First-principles data

HSE06 hybrid DFT predicts that interstitial H adjacent to a Zr dopant on an Al site in alpha-Al$_2$O$_3$ has a net spin moment (charge +2) of 0 μB, a net spin moment (charge 0) of 0 μB, a net spin moment (charge -1) of 1 μB and a net spin moment (charge -2) of 2 μB.
r2SCAN meta-GGA predicts that AsCuMn(001) (Pnma, no. 62) (terminated by Mn over As) has an outer atoms move out from slab middle (Mn) of -0.30 Å.
r2SCAN meta-GGA gives CuO$_3$Y(100) (Pnma, no. 62) (terminated by 2 O over Y) a calculated gap at face of 0.47 eV.
r²SCAN with HSE06 band edges predicts that a Rb vacancy defect in O$_2$RbSm (R-3m, no. 166) (at the chemical potential limit most favorable to the defect) (remark: further charges may be stable) has a formation energy with Fermi level in mid gap of 0.01 eV.
HSE06 hybrid DFT predicts that B interstitial migration in diamond-cubic Si (-1 charge state) has a migration barrier (in all three dimensions) of 0.69 eV.
r²SCAN+rVV10 with HSE06 band edges gives a N dopant on a Se site in Se$_5$Si$_2$Sr$_2$ (P2$_1$/c, no. 14) (reduced coordinates (0.09, 0.08, 0.94), position 4e) (remark: further charges may be stable) a zero phonon line (electron capture at charge 0) of 2.31 eV, a relaxation energy (electron capture at charge 0) of 0.64 eV, a mean phonon energy (electron capture at charge 0) of 22 meV, a lower bound on the Huang Rhys factor (electron capture at charge 0) of 29.5, a classical barrier to nonradiative capture (electron capture at charge 0) of 1.09 eV and an emission peak if radiative (electron capture at charge 0) of 1.67 eV.
HSE06 hybrid DFT predicts that a Zr dopant on a Lu site in Al$_5$Lu$_3$O$_{12}$ garnet has a transition level above valence band (+1/0) of 5.00 eV, a transition level below conduction band (+1/0) of 1.64 eV, a transition level above valence band (0/-1) of 6.49 eV and a transition level below conduction band (0/-1) of 0.15 eV.
r2SCAN meta-GGA predicts that Cr$_3$P (I-4, no. 82) has a volume of 12.9 Å³ per atom.
r²SCAN+rVV10 predicts that Bi$_3$SbTe$_6$(001) (P2$_1$/m, no. 11) (terminated by Te over Bi and Te, from the bulk band edges) has an ionization energy of 4.93 eV.
r²SCAN with HSE06 band edges predicts that a F dopant on an O site in ClDyMoO$_4$ (C2/m, no. 12) (8j, frac. coords. 0.2 0.31 0.15) (remark: 4f levels left out) has a transition level above valence band (+1/0) of 2.67 eV and a transition level below conduction band (+1/0) of 1.13 eV.
r2SCAN meta-GGA gives Ag$_3$F$_5$ (C2/m, no. 12) a nearest neighbours (Ag–F) of 2.07 Å.
DD-RSH-CAM predicts that N vacancy in C20H44Li2N4 (P-1) (remark: further charges may be stable) has a transition level above valence band (+1/0) of 4.36 eV, a transition level below conduction band (+1/0) of 2.22 eV, a transition level above valence band (0/-1) of 4.45 eV and a transition level below conduction band (0/-1) of 2.13 eV.